At the r²SCAN level, the (20-21) surface of tungsten rhenium silicide WReSi2 (space group P-6m2, no. 187) shows a surface energy of 2.29 J/m2. At the r²SCAN level, the (01-11) surface of magnesium beryllium nitride MgBe2N2 (space group P-3m1, no. 164) shows a surface energy of 1.22 J/m2. At the r²SCAN level, the (10-1) surface of P2O5 (space group C2/c) shows a surface energy of 0.58 J/m2. According to r²SCAN, Ca3La4Si4S5(10-17) (space group R-3m, no. 166) has a surface energy of 0.89 J/m2.